Relaxed structures from a DFT study of a Si dangling bond (backed by two Si and one Ge, a centre of the Pb family) near the interface of SiO2 on Si0.5Ge0.5(001) strained to Si

They can include metastable forms and reference structures, such as a clean host or a free molecule. Learned potentials proposed many of the starting structures, and made any amorphous part.

A reaction's end (FGe44H6O69Si89, net moment 1 μB), relaxed in r2SCAN:
209
Lattice="10.8886 0 0 0 10.8886 0 0.5626 0.159 30.5215" pbc="T T T"
O 2.864 8.15 0.136
O 8.377 2.66 0.25
Si 4.396 4.136 0.631
Si 1.693 7.075 0.587
Si 3.935 9.312 0.625
Si 1.317 1.23 0.702
Si 9.139 9.094 0.743
Si 7.283 1.533 0.761
Si 9.446 3.773 0.839
Si 7.5 7.34 0.755
Si 2.8 5.386 1.868
Ge 5.621 8.221 1.938
Ge 5.72 2.79 2.047
Si 8.311 5.487 1.992
Ge 0.139 8.222 1.961
Si 2.81 10.87 2
Si 8.281 10.812 2.113
Ge 0.105 2.622 2.173
Ge 4.204 6.758 3.304
Ge 4.216 1.381 3.357
Si 1.531 4.074 3.391
Ge 9.711 6.783 3.425
Si 1.488 9.546 3.427
Si 7.019 4.153 3.47
Si 6.879 9.545 3.478
Ge 9.619 1.257 3.557
Si 2.876 8.171 4.74
Si 2.887 2.76 4.785
Ge 0.17 5.388 4.847
Ge 5.555 5.429 4.828
Si 8.305 8.186 4.79
Si 8.32 2.758 4.852
Ge 0.145 10.803 4.927
Ge 5.533 10.89 4.865
Ge 1.547 1.38 6.221
Ge 6.961 1.389 6.243
Si 4.192 4.08 6.233
Ge 1.567 6.81 6.209
Ge 6.972 6.821 6.219
Si 4.156 9.507 6.216
Si 9.663 4.062 6.255
Si 9.61 9.479 6.268
Si 2.867 5.417 7.639
Si 8.3 5.406 7.614
Ge 0.149 8.165 7.635
Ge 5.575 8.207 7.632
Si 2.845 10.857 7.621
Si 8.287 10.861 7.639
Ge 0.159 2.74 7.663
Ge 5.583 2.77 7.651
Ge 4.177 1.367 9.018
Ge 9.646 6.766 9.027
Si 1.519 9.525 9.03
Si 6.945 9.547 9.049
Ge 9.632 1.344 9.06
Si 1.543 4.081 9.054
Si 6.982 4.093 9.05
Ge 4.202 6.8 9.059
Si 2.854 8.208 10.445
Si 8.296 8.169 10.39
Ge 5.548 10.893 10.442
Si 2.885 2.757 10.455
Si 8.301 2.755 10.463
Ge 5.602 5.407 10.47
Ge 11.031 5.386 10.451
Ge 11.038 10.84 10.454
Ge 1.561 1.352 11.846
Ge 1.537 6.786 11.844
Si 9.615 9.481 11.791
Si 4.169 9.57 11.85
Ge 6.905 1.41 11.868
Si 4.215 4.086 11.889
Si 9.657 4.067 11.874
Ge 6.999 6.81 11.861
Si 8.255 10.824 13.127
Ge 11.073 2.733 13.244
Ge 10.947 8.111 13.209
Ge 5.591 8.252 13.192
Si 8.328 5.408 13.279
Si 2.918 5.46 13.277
Si 2.855 10.874 13.318
Ge 5.54 2.771 13.389
Ge 9.601 1.268 14.49
Si 1.603 4.072 14.625
Si 1.434 9.447 14.556
Si 6.972 9.54 14.614
Si 6.995 4.149 14.737
Ge 4.262 6.925 14.673
Ge 9.631 6.763 14.757
Ge 4.15 1.344 14.856
Si 10.922 10.74 15.85
Si 8.353 2.661 15.948
Si 2.772 8.241 16.031
Ge 11.119 5.351 16.058
Ge 5.8 5.719 16.116
Si 8.264 8.237 16.073
Ge 5.711 10.874 16.113
Si 3.006 2.985 16.209
O 1.076 0.887 16.579
Si 10.05 3.605 17.233
Si 4.221 4.589 17.338
Si 7.33 1.158 17.426
Si 1.795 6.545 17.365
Si 9.444 9.753 17.358
Si 0.779 2.01 17.712
O 2.24 2.723 17.689
Ge 6.877 7.233 17.75
F 3.553 0.22 17.919
O 3.063 5.635 17.876
Si 3.389 9.497 17.908
O 8.433 10.933 17.927
O 4.984 3.946 18.624
H 9.618 4.025 18.578
O 6.817 2.015 18.716
O 1.052 7.082 18.709
O 10.031 8.954 18.666
H 2.225 9.346 18.822
Si 5.274 8.569 18.93
O 11.214 1.213 19.043
Si 6.308 3.408 19.37
O 7.505 4.51 19.38
Si 10.616 7.643 19.43
O 9.525 6.436 19.455
Si 7.944 6.064 19.642
O 5.914 9.874 19.722
O 4.873 7.482 20.113
Si 10.934 1.239 20.63
O 5.862 3.12 20.881
O 11.045 8.121 20.916
O 9.344 1.191 20.995
O 0.688 2.606 21.172
O 7.691 6.338 21.236
Si 5.637 10.433 21.226
O 0.703 10.769 21.238
O 4.643 0.811 21.294
O 3.273 3.005 21.515
Si 4.724 2.366 21.74
Si 4.605 7.677 21.704
O 7.043 10.919 21.831
O 1.592 4.983 21.914
Si 10.928 9.427 21.865
O 3.071 7.272 22.015
Si 8.601 0.256 22.104
Si 1.792 3.362 22.068
O 4.939 9.227 22.065
O 9.345 9.705 22.104
O 5.548 6.724 22.599
Si 7.043 6.126 22.71
Si 2.347 6.079 22.834
O 7.013 4.564 23.156
O 5.226 2.543 23.272
O 0.769 9.153 23.269
O 8.756 0.946 23.55
O 1.533 2.83 23.569
O 3.485 5.237 23.622
O 1.365 6.702 23.95
O 7.815 6.965 23.861
Si 6.226 3.505 24.11
H 1.988 3.238 24.313
Si 0.704 8.08 24.469
O 10.08 7.762 24.866
Si 8.109 1.199 25.001
O 7.228 2.557 24.95
O 5.361 4.365 25.177
Si 3.936 5.114 25.159
Si 8.628 7.216 25.235
O 7.204 10.795 25.424
O 1.459 8.677 25.747
O 2.767 4.195 25.817
O 4.048 6.568 25.84
O 9.34 1.43 26.024
O 8.738 5.802 26.035
O 7.959 8.352 26.186
O 5.444 8.829 26.204
Si 6.891 9.548 26.421
H 2.891 10.64 26.447
O 0.785 2.669 26.665
Si 4.561 7.66 26.922
Si 2.192 9.457 26.956
Si 10.179 2.222 27.147
Si 2.059 3.551 27.119
O 9.387 3.6 27.498
Si 8.994 5.178 27.507
O 3.277 8.399 27.579
O 3.15 2.609 27.845
O 5.31 4.161 27.924
O 6.927 10.166 27.926
O 5.445 6.841 28.017
O 1.65 4.764 28.095
O 1.101 9.935 28.057
O 5.415 1.458 28.25
O 10.211 6.027 28.196
O 10.369 1.175 28.377
O 7.631 5.343 28.354
Si 4.599 2.825 28.523
Si 6.044 5.452 28.602
Si 6.176 0.23 28.996
Si 0.606 5.526 29.059
Si 11.033 10.752 29.075
O 9.918 9.738 29.686
O 1.423 6.721 29.78
H 7.761 7.272 29.846
O 5.104 10.218 29.817
O 7.264 0.906 29.975
O 4.447 3.124 30.11
O 10.928 4.464 30.126
H 2.446 2.289 30.222
O 5.76 5.388 30.205
O 0.966 0.315 30.388

A reaction's end (FGe44H6O69Si89, net moment 1 μB), relaxed in r2SCAN:
209
Lattice="10.8886 0 0 0 10.8886 0 0.5626 0.159 30.5215" pbc="T T T"
O 2.865 8.143 0.134
O 8.379 2.652 0.246
Si 4.398 4.129 0.628
Si 1.695 7.067 0.586
Si 3.934 9.306 0.624
Si 1.316 1.223 0.706
Si 7.499 7.331 0.748
Si 9.138 9.085 0.735
Si 7.283 1.528 0.758
Si 9.449 3.763 0.837
Si 2.799 5.376 1.864
Ge 5.62 8.21 1.933
Ge 5.72 2.782 2.045
Si 8.31 5.479 1.986
Ge 0.137 8.213 1.955
Si 2.808 10.86 2.001
Si 8.278 10.802 2.107
Ge 0.102 2.612 2.175
Ge 4.204 6.747 3.299
Ge 4.216 1.37 3.353
Si 1.531 4.065 3.388
Ge 9.709 6.774 3.419
Si 1.486 9.534 3.424
Si 7.019 4.143 3.466
Si 6.878 9.535 3.473
Ge 9.615 1.244 3.555
Si 2.872 8.155 4.734
Si 2.885 2.748 4.78
Si 8.317 2.745 4.848
Ge 0.167 5.378 4.842
Ge 5.553 5.417 4.824
Si 8.303 8.174 4.784
Ge 0.141 10.789 4.923
Ge 5.53 10.877 4.86
Ge 1.546 1.366 6.214
Ge 6.958 1.375 6.239
Si 9.66 4.049 6.248
Si 4.189 4.066 6.227
Ge 1.563 6.797 6.205
Ge 6.97 6.808 6.213
Si 4.154 9.49 6.207
Si 9.606 9.466 6.264
Ge 5.576 2.753 7.646
Si 2.862 5.401 7.633
Si 8.294 5.391 7.608
Ge 0.143 8.151 7.631
Ge 5.571 8.192 7.626
Si 2.84 10.837 7.61
Si 8.284 10.847 7.636
Ge 0.156 2.726 7.655
Ge 4.172 1.34 9.006
Si 1.54 4.063 9.049
Si 6.975 4.078 9.043
Ge 9.644 6.746 9.02
Si 1.511 9.513 9.025
Si 6.941 9.53 9.043
Ge 9.632 1.333 9.053
Ge 4.197 6.783 9.05
Si 2.877 2.723 10.442
Ge 11.026 5.368 10.449
Si 8.291 8.149 10.384
Si 2.846 8.192 10.433
Ge 5.546 10.876 10.438
Si 8.297 2.743 10.452
Ge 5.589 5.388 10.465
Ge 11.032 10.829 10.455
Ge 1.534 6.771 11.834
Si 9.607 9.462 11.784
Si 4.159 9.551 11.837
Ge 1.556 1.336 11.855
Ge 6.912 1.392 11.854
Si 4.211 4.038 11.87
Si 9.649 4.052 11.87
Ge 6.997 6.788 11.852
Si 8.231 10.791 13.128
Si 2.902 5.404 13.243
Ge 10.945 8.103 13.202
Ge 5.58 8.238 13.185
Ge 11.048 2.711 13.252
Si 8.324 5.396 13.284
Si 2.861 10.854 13.319
Ge 5.552 2.75 13.379
Ge 9.588 1.224 14.49
Si 1.541 4.097 14.624
Ge 4.279 6.832 14.614
Si 1.444 9.423 14.555
Si 6.92 9.553 14.598
Si 7 4.122 14.736
Ge 4.13 1.377 14.823
Ge 9.602 6.788 14.752
Si 8.322 2.604 15.95
Si 2.773 8.107 15.946
Si 10.931 10.716 15.856
Ge 11.072 5.365 16.093
Ge 5.819 5.696 16.12
Si 8.223 8.278 16.065
Si 2.97 3.021 16.172
O 1.07 0.899 16.55
Ge 5.164 0.373 16.802
Si 10.013 3.578 17.226
Si 4.237 4.568 17.341
Si 1.815 6.521 17.387
Si 9.441 9.747 17.363
Si 7.315 1.163 17.509
Si 3.78 9.457 17.531
Si 0.769 2.005 17.699
O 2.233 2.716 17.665
H 4.422 1.333 17.797
Ge 6.935 7.198 17.762
O 3.075 5.602 17.906
O 8.404 10.9 17.928
F 2.591 10.126 18.403
O 5.056 3.914 18.59
H 9.573 3.986 18.573
O 1.119 7.166 18.709
O 10.015 8.944 18.672
O 6.99 2.056 18.84
Si 5.319 8.495 18.945
O 11.198 1.214 19.032
Si 6.356 3.427 19.416
Si 10.662 7.666 19.441
O 7.533 4.544 19.464
O 9.6 6.429 19.492
Si 8.012 6.085 19.68
O 5.898 9.83 19.742
O 4.853 7.451 20.128
Si 10.932 1.243 20.622
O 5.833 3.157 20.904
O 11.088 8.149 20.924
O 9.344 1.177 20.994
O 0.673 2.621 21.154
Si 5.641 10.409 21.241
O 4.674 0.807 21.303
O 7.733 6.4 21.264
O 0.722 10.794 21.252
O 3.256 2.97 21.543
Si 4.598 7.662 21.72
Si 4.723 2.362 21.757
O 7.059 10.873 21.834
O 1.595 4.98 21.904
Si 10.964 9.446 21.881
O 3.064 7.27 22.034
Si 8.612 0.243 22.11
Si 1.774 3.358 22.068
O 4.935 9.21 22.084
O 9.379 9.706 22.131
O 5.547 6.7 22.597
Si 7.054 6.136 22.719
Si 2.338 6.07 22.839
O 7.037 4.566 23.149
O 5.234 2.545 23.286
O 0.809 9.163 23.283
O 8.748 0.954 23.548
O 1.486 2.842 23.57
O 3.476 5.227 23.625
O 1.348 6.689 23.949
O 7.788 6.977 23.89
Si 6.242 3.515 24.109
H 1.96 3.228 24.313
Si 0.707 8.077 24.47
O 10.072 7.779 24.84
Si 8.109 1.202 25.002
O 7.237 2.566 24.957
O 5.379 4.387 25.168
Si 3.941 5.112 25.158
Si 8.631 7.227 25.244
O 7.203 10.799 25.427
O 2.786 4.178 25.82
O 4.04 6.568 25.838
O 1.451 8.644 25.768
O 9.342 1.424 26.024
O 8.758 5.812 26.039
O 7.975 8.362 26.204
O 5.454 8.819 26.196
Si 6.895 9.549 26.423
H 2.877 10.629 26.423
O 0.789 2.662 26.654
Si 4.566 7.657 26.916
Si 2.192 9.448 26.955
Si 10.184 2.219 27.143
Si 2.06 3.544 27.116
O 9.397 3.6 27.494
Si 8.998 5.176 27.508
O 3.29 8.406 27.58
O 3.14 2.6 27.856
O 5.3 4.155 27.919
O 6.922 10.163 27.928
O 5.447 6.834 28.011
O 1.642 4.762 28.081
O 1.108 9.934 28.06
O 5.41 1.452 28.245
O 10.204 6.025 28.213
O 7.626 5.329 28.343
O 10.375 1.174 28.375
Si 4.594 2.818 28.523
Si 6.041 5.443 28.595
Si 6.172 0.228 28.996
Si 0.607 5.518 29.06
Si 11.035 10.749 29.074
O 9.918 9.734 29.68
O 1.429 6.711 29.777
H 7.758 7.263 29.839
O 5.101 10.217 29.819
O 7.26 0.906 29.972
O 4.45 3.115 30.11
O 10.941 4.451 30.129
H 2.448 2.284 30.229
O 5.76 5.38 30.199
O 0.963 0.31 30.39

A reaction's end (FGe44H6O69Si89, net moment 1 μB), relaxed in r2SCAN:
209
Lattice="10.8886 0 0 0 10.8886 0 0.5626 0.159 30.5215" pbc="T T T"
O 2.86 8.149 0.134
O 8.375 2.66 0.25
Si 4.4 4.138 0.632
Si 1.687 7.075 0.584
Si 3.931 9.31 0.624
Si 1.317 1.232 0.71
Si 9.136 9.097 0.741
Si 7.279 1.535 0.763
Si 9.445 3.774 0.835
Si 7.499 7.34 0.753
Si 2.796 5.384 1.864
Ge 5.618 8.218 1.938
Si 8.31 5.488 1.991
Ge 0.135 8.223 1.96
Si 2.809 10.868 2.003
Ge 5.721 2.792 2.052
Si 8.275 10.811 2.114
Ge 0.1 2.624 2.175
Ge 4.202 6.753 3.301
Ge 4.216 1.379 3.358
Si 1.53 4.073 3.392
Ge 9.709 6.783 3.425
Si 1.487 9.543 3.428
Si 7.021 4.153 3.472
Si 6.875 9.543 3.48
Ge 9.616 1.254 3.557
Si 2.873 8.164 4.738
Si 2.885 2.756 4.787
Ge 0.168 5.387 4.848
Ge 5.553 5.425 4.829
Si 8.302 8.182 4.791
Si 8.319 2.755 4.853
Ge 0.141 10.799 4.927
Ge 5.529 10.888 4.868
Ge 1.545 1.372 6.222
Ge 6.96 1.385 6.245
Si 4.191 4.075 6.234
Ge 1.566 6.807 6.211
Ge 6.97 6.815 6.22
Si 4.151 9.499 6.214
Si 9.661 4.057 6.255
Si 9.608 9.475 6.27
Si 2.865 5.413 7.639
Si 8.296 5.397 7.615
Ge 0.146 8.159 7.638
Ge 5.572 8.204 7.631
Si 2.836 10.841 7.622
Si 8.286 10.857 7.641
Ge 0.156 2.733 7.663
Ge 5.582 2.763 7.654
Ge 4.179 1.343 9.008
Ge 9.645 6.754 9.026
Si 1.507 9.518 9.043
Ge 9.631 1.339 9.063
Si 1.543 4.071 9.051
Si 6.98 4.087 9.057
Ge 4.199 6.8 9.058
Si 6.945 9.539 9.05
Si 2.884 2.73 10.436
Si 8.296 8.159 10.388
Ge 5.549 10.882 10.446
Si 8.301 2.746 10.47
Ge 5.598 5.409 10.47
Ge 11.028 5.372 10.451
Si 2.849 8.2 10.451
Ge 11.021 10.833 10.474
Ge 1.561 1.347 11.85
Ge 1.531 6.771 11.843
Si 9.593 9.468 11.81
Ge 6.911 1.394 11.873
Si 4.215 4.054 11.857
Si 9.659 4.058 11.883
Ge 7.002 6.808 11.864
Si 4.167 9.562 11.856
Si 2.905 5.397 13.241
Ge 10.951 8.108 13.211
Ge 5.583 8.238 13.202
Si 8.216 10.79 13.165
Ge 11.067 2.714 13.259
Si 8.335 5.409 13.284
Si 2.861 10.878 13.324
Ge 5.554 2.785 13.371
Ge 9.608 1.227 14.491
Si 1.575 4.078 14.649
Ge 4.268 6.825 14.609
Si 1.461 9.426 14.555
Si 7.013 4.14 14.738
Si 6.906 9.54 14.672
Ge 4.17 1.384 14.827
Ge 9.625 6.776 14.763
Si 8.365 2.634 15.94
Si 10.935 10.701 15.86
Si 2.812 8.149 15.962
Ge 11.116 5.385 16.095
Ge 5.819 5.711 16.123
Si 8.246 8.232 16.09
Si 3.022 3.006 16.198
Ge 5.6 10.873 16.201
O 1.074 0.88 16.573
Si 10.048 3.606 17.231
Si 3.956 9.586 17.343
Si 7.315 1.158 17.418
Si 4.241 4.604 17.365
Si 1.828 6.574 17.393
Si 9.435 9.74 17.371
Si 0.76 1.992 17.708
O 2.277 2.643 17.714
Ge 6.915 7.2 17.796
O 3.058 5.617 17.911
O 8.415 10.922 17.911
H 3.345 1.825 18.565
H 9.605 3.98 18.586
O 6.87 2.039 18.71
O 5.018 3.989 18.657
O 1.11 7.197 18.712
O 9.999 8.955 18.7
F 4.039 1.28 18.926
Si 5.285 8.584 18.922
O 11.217 1.195 19.045
Si 6.318 3.387 19.405
Si 10.638 7.656 19.445
O 7.523 4.487 19.475
O 9.592 6.404 19.451
Si 8.008 6.035 19.673
O 5.891 9.853 19.783
O 4.715 7.523 20.044
Si 10.938 1.204 20.636
O 5.855 3.023 20.893
O 11.048 8.111 20.942
O 9.35 1.137 20.999
O 0.683 2.573 21.181
O 0.729 10.745 21.242
O 7.782 6.364 21.262
Si 5.644 10.363 21.31
O 4.654 0.722 21.512
O 3.27 2.939 21.524
Si 4.561 7.617 21.661
Si 4.723 2.309 21.792
O 1.593 4.932 21.919
Si 10.968 9.411 21.902
O 7.075 10.828 21.87
O 3.034 7.236 22.026
Si 8.621 0.225 22.138
Si 1.796 3.314 22.081
O 4.979 9.117 22.116
O 9.398 9.696 22.191
O 5.514 6.576 22.439
Si 7.035 6.099 22.683
Si 2.326 6.036 22.847
O 7.061 4.538 23.138
O 5.21 2.584 23.315
O 0.839 9.124 23.29
O 8.751 0.976 23.556
O 1.537 2.789 23.585
O 3.475 5.213 23.635
O 7.67 6.976 23.891
O 1.331 6.645 23.959
Si 6.247 3.527 24.122
H 2.016 3.184 24.321
Si 0.669 8.029 24.464
O 10.008 7.741 24.727
Si 8.109 1.212 25.011
O 7.23 2.571 24.977
O 5.407 4.432 25.175
Si 3.95 5.119 25.166
Si 8.579 7.22 25.207
O 7.203 10.806 25.427
O 2.811 4.173 25.838
O 4.028 6.585 25.829
O 1.341 8.567 25.814
O 9.344 1.429 26.033
O 8.735 5.815 26.018
O 7.971 8.367 26.186
O 5.449 8.831 26.205
H 2.792 10.582 26.315
Si 6.893 9.556 26.422
O 0.785 2.679 26.662
Si 4.55 7.67 26.913
Si 2.136 9.424 26.931
Si 10.18 2.234 27.148
Si 2.062 3.553 27.127
O 9.383 3.613 27.486
Si 8.984 5.189 27.492
O 3.265 8.419 27.56
O 3.13 2.603 27.878
O 5.291 4.158 27.923
O 6.928 10.17 27.928
O 5.42 6.84 28.013
O 1.641 4.779 28.081
O 1.098 9.954 28.058
O 5.406 1.455 28.248
O 10.197 6.035 28.193
O 7.613 5.35 28.33
O 10.371 1.195 28.386
Si 4.59 2.82 28.531
Si 6.029 5.453 28.592
Si 6.172 0.231 28.997
Si 0.595 5.532 29.051
Si 11.03 10.765 29.078
O 9.914 9.75 29.687
O 1.413 6.725 29.777
H 7.759 7.268 29.844
O 5.103 10.216 29.818
O 7.256 0.912 29.977
O 4.458 3.116 30.12
O 10.923 4.464 30.118
H 2.449 2.296 30.237
O 5.758 5.387 30.198
O 0.966 0.321 30.392

A reaction's end (FGe44H6O69Si89, net moment 1 μB), relaxed in r2SCAN:
209
Lattice="10.8886 0 0 0 10.8886 0 0.5626 0.159 30.5215" pbc="T T T"
O 2.869 8.155 0.137
O 8.382 2.664 0.253
Si 4.4 4.143 0.632
Si 1.696 7.08 0.588
Si 3.94 9.317 0.626
Si 1.322 1.233 0.706
Si 9.143 9.099 0.744
Si 7.287 1.539 0.763
Si 9.451 3.779 0.84
Si 7.507 7.344 0.757
Si 2.803 5.391 1.87
Ge 5.626 8.224 1.939
Ge 5.724 2.795 2.048
Si 8.316 5.491 1.995
Ge 0.143 8.227 1.962
Si 2.816 10.873 2.003
Si 8.284 10.817 2.115
Ge 0.111 2.628 2.174
Ge 4.21 6.761 3.305
Ge 4.223 1.383 3.358
Si 1.538 4.078 3.394
Ge 9.718 6.786 3.427
Si 1.494 9.548 3.43
Si 7.025 4.156 3.472
Si 6.885 9.548 3.481
Ge 9.626 1.26 3.557
Si 2.882 8.172 4.742
Si 2.893 2.761 4.787
Ge 0.177 5.391 4.849
Ge 5.561 5.431 4.83
Si 8.312 8.188 4.792
Si 8.327 2.76 4.853
Ge 0.151 10.805 4.929
Ge 5.539 10.892 4.867
Ge 1.555 1.379 6.223
Ge 6.969 1.389 6.245
Si 4.199 4.08 6.235
Ge 1.575 6.811 6.212
Ge 6.98 6.821 6.221
Si 4.164 9.507 6.218
Si 9.671 4.063 6.256
Si 9.617 9.48 6.27
Si 2.874 5.417 7.641
Si 8.308 5.406 7.617
Ge 0.156 8.165 7.638
Ge 5.582 8.207 7.634
Si 2.852 10.856 7.625
Si 8.295 10.861 7.641
Ge 0.167 2.74 7.665
Ge 5.591 2.769 7.653
Ge 4.187 1.364 9.02
Ge 9.654 6.765 9.03
Si 1.527 9.522 9.034
Ge 9.642 1.343 9.062
Si 1.552 4.079 9.056
Si 6.992 4.091 9.053
Ge 4.211 6.799 9.06
Si 6.953 9.546 9.052
Si 2.862 8.203 10.449
Si 8.303 8.167 10.393
Ge 5.557 10.891 10.446
Si 2.895 2.753 10.457
Si 8.312 2.753 10.464
Ge 5.611 5.406 10.472
Ge 11.039 5.383 10.453
Ge 11.046 10.838 10.458
Ge 1.571 1.348 11.848
Ge 1.546 6.779 11.848
Si 9.622 9.477 11.795
Ge 6.918 1.407 11.87
Si 4.227 4.081 11.889
Si 9.667 4.065 11.877
Ge 7.007 6.808 11.865
Si 4.177 9.567 11.852
Si 8.263 10.82 13.135
Ge 11.082 2.728 13.247
Ge 10.956 8.107 13.209
Ge 5.595 8.248 13.198
Si 2.926 5.446 13.279
Si 8.339 5.407 13.282
Si 2.864 10.869 13.32
Ge 5.56 2.775 13.389
Ge 9.615 1.261 14.496
Si 1.613 4.06 14.633
Si 1.447 9.437 14.557
Si 6.982 9.529 14.621
Si 7.012 4.151 14.746
Ge 4.269 6.909 14.674
Ge 4.173 1.343 14.845
Ge 9.643 6.76 14.76
Si 10.934 10.727 15.853
Si 8.375 2.66 15.955
Si 2.78 8.225 16.031
Ge 11.136 5.351 16.059
Ge 5.813 5.722 16.125
Si 8.275 8.229 16.078
Ge 5.722 10.871 16.118
Si 3.027 2.971 16.211
O 1.093 0.862 16.59
Si 10.081 3.6 17.238
Si 4.235 4.583 17.34
Si 7.347 1.157 17.434
Si 1.808 6.541 17.377
Si 9.457 9.745 17.361
H 3.631 0.15 17.642
Si 0.803 1.993 17.719
O 2.291 2.66 17.701
Ge 6.883 7.243 17.76
Si 3.455 9.577 17.822
O 3.071 5.619 17.878
O 8.445 10.927 17.929
O 5 3.938 18.623
H 9.651 4.013 18.587
O 6.834 2.015 18.724
O 1.059 7.051 18.722
O 10.039 8.944 18.665
Si 5.286 8.621 18.914
F 2.204 9.544 18.857
O 11.208 1.219 19.049
Si 6.325 3.411 19.374
O 7.52 4.515 19.378
Si 10.636 7.644 19.437
O 9.537 6.439 19.461
Si 7.958 6.07 19.646
O 5.952 9.894 19.737
O 4.83 7.537 20.081
Si 10.936 1.247 20.637
O 5.876 3.13 20.885
O 11.051 8.127 20.923
O 9.345 1.201 21.005
O 0.693 2.618 21.168
O 7.703 6.344 21.238
Si 5.651 10.445 21.239
O 4.654 0.823 21.287
O 0.705 10.787 21.259
O 3.281 3.016 21.503
Si 4.731 2.377 21.738
Si 4.59 7.698 21.68
O 1.597 4.99 21.911
Si 10.937 9.435 21.869
O 7.047 10.933 21.863
O 3.061 7.287 22.011
Si 8.611 0.263 22.118
Si 1.8 3.371 22.062
O 4.942 9.238 22.066
O 9.351 9.711 22.109
O 5.535 6.724 22.551
Si 7.029 6.135 22.701
Si 2.348 6.089 22.831
O 7.004 4.573 23.151
O 5.223 2.55 23.273
O 0.776 9.159 23.276
O 8.776 0.951 23.564
O 1.55 2.836 23.564
O 3.49 5.25 23.619
O 7.772 6.976 23.869
O 1.365 6.703 23.95
Si 6.225 3.514 24.109
H 2.003 3.246 24.308
Si 0.693 8.078 24.466
O 10.061 7.755 24.828
O 7.232 2.567 24.944
Si 8.113 1.209 25.006
O 5.361 4.372 25.178
Si 3.938 5.124 25.157
Si 8.613 7.223 25.228
O 7.203 10.807 25.426
O 2.767 4.205 25.816
O 4.052 6.578 25.838
O 1.423 8.659 25.766
O 9.335 1.439 26.039
O 8.733 5.812 26.033
O 7.964 8.366 26.186
O 5.447 8.837 26.206
Si 6.893 9.559 26.422
H 2.867 10.634 26.412
O 0.784 2.679 26.664
Si 4.561 7.67 26.921
Si 2.178 9.457 26.949
Si 2.058 3.561 27.117
Si 10.18 2.235 27.154
O 9.389 3.614 27.502
Si 8.993 5.191 27.506
O 3.274 8.411 27.572
O 3.149 2.62 27.846
O 5.31 4.17 27.925
O 6.929 10.176 27.927
O 5.44 6.851 28.02
O 1.648 4.775 28.091
O 1.104 9.95 28.061
O 10.21 6.04 28.196
O 5.414 1.466 28.252
O 10.375 1.19 28.386
O 7.629 5.356 28.353
Si 4.598 2.834 28.524
Si 6.042 5.462 28.603
Si 6.178 0.238 28.998
Si 0.605 5.536 29.057
Si 11.035 10.762 29.079
O 9.92 9.746 29.687
O 1.424 6.728 29.781
H 7.769 7.274 29.849
O 5.108 10.225 29.819
O 7.265 0.915 29.976
O 4.448 3.132 30.112
O 10.929 4.473 30.125
H 2.452 2.288 30.223
O 5.762 5.396 30.207
O 0.966 0.319 30.396
